First-principles data

low quartz (SiO₂), C incorporated on the O sublattice next to P incorporated on the Si sublattice, charge +1, spin 1, about C1 symmetry, nucleus: C with 1 P at 1.71 Å and 1 Si at 1.82 Å, part of the defect and with the most spin
functional: r²SCAN on HSE06 geometries
remark: in a test radical the isotropic part was over 25% off the all-electron value
isotropic ¹³C hyperfine coupling a: 176 MHz
axial ¹³C hyperfine coupling b (A∥ = a + 2b): -38.0 MHz

Si-I, C at an interstitial site next to H at an interstitial site, charge 0, spin 1/2, about C1 symmetry, nucleus: C with 1 H at 1.10 Å and 3 Si at 1.84 to 1.91 Å, part of the defect, 1.84 Å from the atom with the most spin
functional: HSE06
remark: rough, as it's sensitive to the k-mesh
isotropic ¹³C hyperfine coupling a: 6.02 MHz
axial ¹³C hyperfine coupling b (A∥ = a + 2b): 2.24 MHz

zinc-blende SiC, carbon–silicon divacancy, 3C polytype, charge -1, spin 1/2, about Cs symmetry, nucleus: C with 4 Si at 1.88 to 1.91 Å, 2.94 Å from the atom with the most spin
functional: r²SCAN on HSE06 geometries
remark: in a test radical the isotropic part was over 25% off the all-electron value
isotropic ¹³C hyperfine coupling a: 16.9 MHz
axial ¹³C hyperfine coupling b (A∥ = a + 2b): 3.48 MHz

diamond (C), divacancy (V2), charge +1, spin 1/2, about Cs symmetry, nucleus: C with 3 C at 1.49 to 1.51 Å, 2.64 Å from the atom with the most spin
functional: PBEsol on HSE06 geometries
remark: may be spin-contaminated
isotropic ¹³C hyperfine coupling a: -22.7 MHz
axial ¹³C hyperfine coupling b (A∥ = a + 2b): -8.77 MHz
net spin on the atom (in its Voronoi cell): -0.085 electrons